Simulation summary

According to DFT (r2SCAN), an O atom (bonded to 1 In and 2 Ga; 2.99 Å from the defect) at an O vacancy holding one H (charge +1; as H on metal; the missing O was bonded to 1 In and 2 Ga; nearest metals Ga at 1.8 Å, In at 2.3 Å, Ga at 3.0 Å, Ga at 3.6 Å and Ga at 3.7 Å) in a-InGaO (In:Ga = 1:5) (remark: not checked against measurements; a learned potential made the glass; includes a lasting rearrangement of the glass; without the cell's charged background, about 0.2 eV higher per unit of positive charge; with the core hole its sign may differ) has an initial-state chemical shift of the O 1s binding energy from its mean in the defect-free film of -0.11 eV and an initial-state O 1s core-level binding energy shift relative to the same atom in the defect-free structure of 0.06 eV.